Crystal  Symmetry  System  Functional  Remark  Result
CdCo3O4  R3m, No. 160  -  DFT (r2SCAN)  not the ground state; doubtful: the average over energy may be far from the value at the Fermi level itself, and can even change the other way  density of states within about 0.2 eV of the Fermi level 0.537 states/eV per atom; spin polarisation near the Fermi level -89.46 %
SrNi2Ge2  I4/mmm, No. 139  -  SG4  -  density of states within about 0.2 eV of the Fermi level 0.643 states/eV per atom
HfTaAl2  Cmmm  -  WC  -  density of states within about 0.2 eV of the Fermi level 0.561 states/eV per atom; mean Fermi velocity 5.022 10⁵ m/s
PdIn  Pm-3m  -  mBEEF  -  density of states within about 0.2 eV of the Fermi level 0.307 states/eV per atom; mean Fermi velocity 11.21 10⁵ m/s
CsNaCrCl6  P312, No. 149  -  DFT (r2SCAN)  doubtful: the run may have ended in a false, metastable or unconverged electronic or spin state  density of states within about 0.2 eV of the Fermi level 0.901 states/eV per atom; spin polarisation near the Fermi level 87.69 %
In2N  R-3m, No. 166  -  r2SCAN+SOC  -  density of states within about 0.2 eV of the Fermi level 0.246 states/eV per atom
Ti2ZrVGe2  P-4m2  -1.5% biaxial strain in the (001) plane, other dimensions held  DFT-PBEsol  -  density of states within about 0.2 eV of the Fermi level 0.830 states/eV per atom; energy relative to the unstrained cell 7.301 meV/atom; mean in-plane stress, positive in tension -5.019 GPa
Zr3Sn  P63/mmc  -  hybrid DFT (HSE06)  -  density of states within about 0.2 eV of the Fermi level 0.686 states/eV per atom
Mg2RuAl  P63/mmc  -  vdW-DF-cx  -  density of states within about 0.2 eV of the Fermi level 0.471 states/eV per atom
NiPt2Cu  Pmmm, No. 47  -  DFT (r2SCAN)  -  density of states within about 0.2 eV of the Fermi level 0.756 states/eV per atom; mean Fermi velocity 3.864 10⁵ m/s; spin polarisation near the Fermi level -54.59 %; largest spin moment on one atom 1.067 μB
Ta2CrMn2Co  C2/m, No. 12  -  hybrid DFT (HSE06)  -  density of states within about 0.2 eV of the Fermi level 0.577 states/eV per atom
YRh3P  I4mm, No. 107  -  DFT-PBEsol  -  density of states within about 0.2 eV of the Fermi level 0.546 states/eV per atom; shear modulus (Hill average) 59.37 GPa; Young's modulus (Hill average) 161.1 GPa; elastic constant C11 241.2 GPa; elastic constant C12 144.6 GPa; elastic constant C13 163.7 GPa
Ta2PtPd  Cmmm, No. 65  -  DFT-PBEsol  -  density of states within about 0.2 eV of the Fermi level 0.641 states/eV per atom; mean Fermi velocity 5.473 10⁵ m/s; shear modulus (Hill average) 107.4 GPa; Young's modulus (Hill average) 281.9 GPa; Drude plasma energy (mean over directions) 6.264 eV; resistivity times mean free path, ρλ (mean over directions) 8.076 10⁻¹⁶ Ω m²
MoCu2  P4/mmm, No. 123  -  HISS  -  density of states within about 0.2 eV of the Fermi level 0.501 states/eV per atom
NbAsS  Immm, No. 71  +3% [001] uniaxial strain  rev-vdW-DF2  -  density of states within about 0.2 eV of the Fermi level 0.760 states/eV per atom; energy relative to the unstrained cell 7.404 meV/atom; uniaxial stress, positive in tension 4.325 GPa
BaMgAl3  I-4m2  +1% uniaxial strain along [100]  MS-PBEl  -  density of states within about 0.2 eV of the Fermi level 0.340 states/eV per atom; energy relative to the unstrained cell 0.540 meV/atom; uniaxial stress, positive in tension 0.699 GPa